{"formula": "bare tetragonal SrTiO3(001), SrO-ended", "case": "ordered monolayer of the thiol C8H18S (R-SH → RS* + H*, R = octyl, H* on a surface anion), 4.95 molecules per nm², 3 per cell", "xc": "BEEF-vdW on rev-vdW-DF2 geometries", "remark": "this kind of calculation missed its lab check; such changes were mostly too negative; protons moved, so the layer isn't quite the equation's product", "work function shift ΔΦ on coating (vacuum-level step, excluding band bending) [eV]": 2.01}
{"formula": "reaction Ni(CH2CHCH2)(Cp)* → Ni(CH2CCH2)(Cp)* + H* on Ni-terminated δ-Ni2Si(100) (axes b < a < c) precovered with 4.8 I per nm²", "case": "1.05 nm² cell", "xc": "optB88-vdW//rev-vdW-DF2", "remark": "the same calculation in rev-vdW-DF2 missed its lab check on clean surfaces' barriers; the barrier may be too high, as the path starts above the reactants' lowest state; the layer rearranges into a higher form than its reference, and a lower one may exist; a lower path may have been missed; any barrier to entering the layer is left out", "E_TS − E(gas-phase reactant) [eV]": 0.21}